compound & case & method & remark & result & lab value \\
\hline
cubic VH2(111) contact on rhombohedral YOF(0001) & - & r2SCAN+rVV10 with HSE06 band edges & this method failed a lab check: a barrier's change between two metals on one substrate & barrier height Φ_Bn 3.52 eV; barrier height Φ_Bp 3.14 eV & - \\
Lu3Si5/ZnSe(001) & - & r2SCAN with HSE06 band edges & this method failed a lab check: a barrier's change between two contacts on one III–V crystal; this method failed a lab check: a barrier's change between two nitrides or other such compounds on Si or Ge & barrier height Φ_Bn 0.96 eV; barrier height Φ_Bp 1.33 eV & - \\
cubic HfW2(100) contact on α-Bi2Ti4O11(100) & - & r2SCAN+rVV10 with HSE06 band edges & this method failed a lab check: a barrier's change between two metals on one substrate & barrier height Φ_Bn 0.41 eV; barrier height Φ_Bp 3.15 eV & - \\
La/Si(001) & - & r2SCAN with HSE06 band edges & - & barrier height Φ_Bn 0.16 eV; barrier height Φ_Bp 0.96 eV & La on Si: Schottky barrier for electrons = 0.4 eV (n-type), Schottky barrier for holes = 0.7 eV (p-type) \\
LaSn3 on SiGe(110) & - & r2SCAN with HSE06 band edges & this method failed its lab check & barrier height Φ_Bn 0.58 eV; barrier height Φ_Bp 0.46 eV & - \\
VIr/Cd2SeTe(001) & - & r2SCAN with HSE06 band edges & this method failed its lab check & barrier height Φ_Bn 0.34 eV; barrier height Φ_Bp 0.76 eV & - \\
Si→Ga substitution at the CoSi2/Si(111) interface (type B) & 1.95×10¹⁴ per cm² & DFT-r2SCAN & an idealized interface; this method failed its lab check & electron Schottky barrier height 0.58 eV; p-type SBH 0.20 eV & - \\
Sn(100)–Li2O(110) interface & - & r2SCAN+rVV10 with HSE06 band edges & - & barrier height Φ_Bn 3.69 eV & - \\
WB2/diamond(001) & - & r2SCAN with HSE06 band edges & this method failed its lab check & barrier height Φ_Bn 4.89 eV; barrier height Φ_Bp 0.40 eV & - \\
TiSi/diamond(111) & - & r2SCAN with HSE06 band edges & this method failed its lab check & barrier height Φ_Bn 3.91 eV; barrier height Φ_Bp 1.39 eV & - \\
Au3Zn on GaAs(001) & - & r2SCAN with HSE06 band edges & this method failed its lab check & barrier height Φ_Bn 0.82 eV; barrier height Φ_Bp 0.41 eV & - \\
P4/nmm ZrSiSe(001) on I-42m Cu2CdSnTe4(103) & - & r2SCAN+rVV10 with HSE06 band edges & this method failed a lab check: a barrier's change between two metals on one substrate & barrier height Φ_Bn 0.37 eV; barrier height Φ_Bp 0.14 eV & - \\
MoN/AlGaN2(0001) & - & r2SCAN with HSE06 band edges & this method failed its lab check & barrier height Φ_Bn 1.32 eV; barrier height Φ_Bp 2.87 eV & - \\
Zr3Si2 on Si(111), with segregated P & - & r2SCAN with HSE06 band edges & this method failed its lab check & barrier height Φ_Bn 0.35 eV; barrier height Φ_Bp 0.77 eV & - \\
Rh3Te2/GaP(001) & - & r2SCAN with HSE06 band edges & this method failed its lab check & barrier height Φ_Bn 1.78 eV; barrier height Φ_Bp 0.46 eV & - \\
ScCu2Ga/Ga2AsP(001) & - & r2SCAN with HSE06 band edges & this method failed its lab check & barrier height Φ_Bn 0.62 eV; barrier height Φ_Bp 1.19 eV & - \\
ML MoTe2 covered by a-B0.8Hf0.2O1.6 & - & r2SCAN with hybrid band edges & a learned potential made the glass; this method failed its lab check & electron barrier from the semiconductor into the insulator 2.678 eV; hole barrier from the semiconductor into the insulator 4.985 eV & - \\
W(100)–ML ZrNCl interface & - & r2SCAN+rVV10 with HSE06 band edges & this method failed a lab check: a barrier's change between two contacts, against spectra & barrier height Φ_Bn -0.188 eV; barrier height Φ_Bp 3.069 eV & - \\
Y5Ge3 on 3C-SiC(110) & - & r2SCAN with HSE06 band edges & this method failed its lab check & barrier height Φ_Bn 0.51 eV; barrier height Φ_Bp 1.71 eV & - \\
tetragonal MnGa(110) contact on cubic BeS(110) & - & r2SCAN+rVV10 with HSE06 band edges & this method failed a lab check: a barrier's change between two metals on one substrate & barrier height Φ_Bn 1.60 eV; barrier height Φ_Bp 2.47 eV & - \\
PtAl2/4H-SiC(0001) & - & r2SCAN with HSE06 band edges & this method failed its lab check & barrier height Φ_Bn 1.44 eV; barrier height Φ_Bp 1.69 eV & - \\
fcc Rh(100) contact on stannite Cu2CdSnTe4(001) & - & r2SCAN+rVV10 with HSE06 band edges & this method failed a lab check: a barrier's change between two metals on one substrate & barrier height Φ_Bn 0.35 eV; barrier height Φ_Bp 0.16 eV & - \\
NbSi2/BeTe(001) & - & r2SCAN with HSE06 band edges & this method failed a lab check: a barrier's change between two contacts on one III–V crystal; this method failed a lab check: a barrier's change between two nitrides or other such compounds on Si or Ge & barrier height Φ_Bn 1.96 eV; barrier height Φ_Bp 0.45 eV & - \\
Ti/AlGaAs2(001) & - & r2SCAN with HSE06 band edges & this method failed a lab check: a barrier's change between two contacts on one III–V crystal; this method failed a lab check: a barrier's change between two nitrides or other such compounds on Si or Ge & barrier height Φ_Bn 0.66 eV; barrier height Φ_Bp 1.08 eV & - \\
Mo2B/diamond(001) & - & r2SCAN with HSE06 band edges & this method failed its lab check & barrier height Φ_Bn 4.18 eV; barrier height Φ_Bp 1.12 eV & - \\
Cr(110)–InTaO4(010) interface & - & r2SCAN+rVV10 with HSE06 band edges & - & barrier height Φ_Bn 1.10 eV & - \\
PtAl2/AlN(000-1) & - & r2SCAN with HSE06 band edges & this method failed its lab check & barrier height Φ_Bn 2.39 eV; barrier height Φ_Bp 3.22 eV & - \\
GdSi on AlAs(110) & - & r2SCAN with HSE06 band edges & this method failed a lab check: a barrier's change between two contacts on one III–V crystal; this method failed a lab check: a barrier's change between two nitrides or other such compounds on Si or Ge; 4f levels left out & barrier height Φ_Bn 1.22 eV; barrier height Φ_Bp 0.77 eV & - \\
germanium replacing silicon at the interface between type-A NiSi2(111) and Si(111) & 1.95×10¹⁴ per cm² & DFT-HSE06 & an idealized interface; the same calculation in r2SCAN failed its lab check & electron Schottky barrier height 0.70 eV; p-type SBH 0.45 eV & - \\
Pd(111)–HfGeO4(001) interface & - & r2SCAN+rVV10 with HSE06 band edges & - & barrier height Φ_Bn 2.47 eV & - \\
Er3Si5/Si(001), with segregated Pd & - & r2SCAN with HSE06 band edges & this method failed its lab check; 4f levels left out & barrier height Φ_Bn 0.23 eV; barrier height Φ_Bp 0.89 eV & - \\
monolayer PtSe2 on TiSe2 & - & r2SCAN+rVV10 with HSE06 band edges & this method failed a lab check: a barrier's change between two contacts, against spectra & barrier height Φ_Bn 1.234 eV; barrier height Φ_Bp 0.507 eV & - \\